At the DFT (PBEsol) level, a (110)-oriented film of magnesium difluoride (MgF2) (thickness of about 10 Å, with substitution of the outermost F by Br) shows an electron affinity of 3.78 eV.
According to vdW-DF, ordered Mg0.5Hg0.5S(010) (Pmc21) (14.0 Å thick film) has an electron affinity of 4.25 eV.
At the r2SCAN meta-GGA level, KMoPO5Cl(100) (P4/nmm) (12.9 Å thick film) shows an electron affinity of 4.60 eV.
According to DFT (PBEsol), the (11-20) surface of SrNiH6 (R-3m) (11.6 Å film) has an electron affinity of 3.75 eV.
At the DFT (PBEsol) level, ordered Hg0.25Zn0.75Te(010) (Cm) (8.7 Å thick film) shows an electron affinity of 3.72 eV.
At the optB88-vdW level, a freestanding sheet of Pt3TiTeSe7 (Cm) (2 layers thick) (remark: doubtful) shows an electron affinity of 5.32 eV.
According to HSE06 hybrid DFT, MnP-type vanadium(II) sulfide(010) (4.7 Å thick film) (remark: doubtful) has an electron affinity of 3.97 eV.
According to HSE06 hybrid DFT, the (11-20) surface of InAlAs2 (P3m1) (16.6 Å film) has an electron affinity of 3.68 eV.
According to DFT-LDA, the (100) surface plane of cesium lead tribromide (CsPbBr3) (Cmcm) (6.7 Å thick film) has an electron affinity of 3.34 eV.
According to r²SCAN+D4, a sheet of Ga2SeS (Cm) (2 layers) (remark: doubtful) has an electron affinity of 3.58 eV.
According to rVV10, a freestanding sheet of GeSbTe (Pnna) (2 layers thick) has an electron affinity of 4.34 eV.
According to HSEsol, GaB2P2Sb(11-20) (P3m1) (9.0 Å thick film) has an electron affinity of 4.36 eV.
At the HSE06 hybrid DFT level, Cs5AgBr4(110) (I4/mmm) (10.8 Å thick film) shows an electron affinity of 1.38 eV.
According to WC, BaMgO2(001) (Pnma) (12.0 Å thick film) has an electron affinity of 1.64 eV.
At the DFT (PBEsol) level, CuGePS(11-20) (R3m) (9.3 Å thick film) shows an electron affinity of 4.89 eV.
At the HSE06 hybrid DFT level, Na2Li2HfO4(001) (C2/m) (18.4 Å thick film) shows an electron affinity of 0.86 eV.